Calculated properties

Crystal  Symmetry  Functional  Effective mass of electrons [m_e]
monoclinic Ge2 N4 Si1  No. 11  LDA  0.36
hexagonal Al1 Bi1 La2 O6  No. 187  SCAN  3.09